Calculated properties

LAK on r²SCAN geometries predicts that a Zn atom (bonded to 4 O; to 5 O without the defect; 3.84 Å from the defect) at an O vacancy (charge +2; the missing O was bonded to 2 In and 1 Zn; nearest metals In at 2.0 Å, In at 2.1 Å, Zn at 2.3 Å, Ga at 3.1 Å and Zn at 3.2 Å) in underdense amorphous InGaZnO4 of density 5.24 g/cm³ (remark: such values missed their lab check; a learned potential made the glass; includes a lasting rearrangement of the glass) has a C_Q(⁶⁷Zn) of -29.3 MHz.
DFT (r2SCAN) gives a Zn atom (bonded to 4 O; 3.08 Å from the defect) at an O vacancy (charge 0; the missing O was bonded to 1 In and 3 Zn; nearest metals Zn at 1.6 Å, Zn at 1.7 Å, In at 2.2 Å, Zn at 2.6 Å and Zn at 3.1 Å) in non-crystalline In-Zn oxide of metal composition In:Zn = 1:5 (remark: such values missed their lab check; a learned potential made the glass) a C_Q(⁶⁷Zn) of 19.1 MHz and a η_Q of 0.53.